| Compound | Space group | System | Method | Remark | Result | measured |
|---|---|---|---|---|---|---|
| BaSb4O6 | P4/mmm | - | HSE06 hybrid DFT | - | electronic DOS in a window of about ±0.4 eV centered on the Fermi energy 0.101 states/eV per atom | - |
| Ga5Al3TeSe7 | P3m1 | -1.5% biaxial strain in the (0001) plane | HSE06+D3 | - | computed Eg (direct) 1.414 eV; energy difference ΔE with respect to the unstrained lattice 4.094 meV/atom; average in-plane stress (tensile positive) -1.867 GPa | - |
| SrMgZnF6 | P312 | (0001) in-plane biaxial strain of -1% | HSE06 hybrid DFT | - | strain perpendicular to the (0001) plane 1.251 % | - |
| Tl2PbMo2O8 | R-3m | - | MACE-MPA-0 (machine-learned potential) | - | stiffness matrix element C11 31.49 GPa; stiffness matrix element C12 39.12 GPa; stiffness matrix element C13 18.08 GPa; stiffness matrix element C33 45.06 GPa; stiffness matrix element C44 -8.52 GPa | - |
| ordered Ag2Al0.5Ga0.5 | Pmc2_1 | - | DFT (PBEsol) | - | mean atomic volume 16.2 Å3/atom | - |
| AuAg3 | Pmm2 | - | HSE06 hybrid DFT | doubtful: it includes the strain energy of another functional's geometry | formation energy -0.02 eV atom⁻¹ | - |
| β-Bi2O3 | - | - | LMBJ | - | computed Eg (direct) 2.709 eV | band gap = 2.58 eV (β, tetragonal) |
| NpS2 | P4/nmm | - | r2SCAN+SOC | - | magnetic moment per atom 1.17 Bohr magnetons per atom | - |
| CsIBr | C2/m | C2/m chemical order, 100% hetero-pairs | MACE-MPA-0 (machine-learned potential) | - | compression modulus 7 GPa | - |
| Hf6ScGaN | F-43m | - | r2SCAN meta-GGA | - | electronic DOS in a window of about ±0.2 eV centered on the Fermi energy 1.068 states/eV per atom | - |
| Ta3Co3Cu4 | P3m1 | - | MACE-MPA-0 (machine-learned potential) | - | mean atomic volume 13.8 Å3/atom | - |
| AgBC4N4 | P-43m | -0.8% biaxial strain in the (001) plane | HSE06 hybrid DFT | - | strong-absorption edge at α = 10 × 10⁴ cm⁻¹ 6.111 eV; R(589 nm) 4.657 %; 589 nm refractive index 1.550; extinction coefficient k at 589 nm 0.000; 193 nm refractive index 1.886; extinction coefficient k at 193 nm 0.465 | - |
| Cu4AgGa | Cmmm | in the unit cell of Au4AgGa | r2SCAN meta-GGA | - | avg. NN distance rNN 2.623 Å; mean Cu-site bond distance (CN = 14) 3.014 Å | - |
| GaB3N4 | Imm2 | - | rev-vdW-DF2 | - | mean atomic volume 10.5 Å3/atom | - |
| ZrMo2Se8 | P-3m1 | - | HSE03+SOC | - | conduction-band effective mass 0.67 m0 | - |
| HfTa5Si4 | P4/m | - | HSE06 hybrid DFT | - | computed E_gap 0.00 eV | - |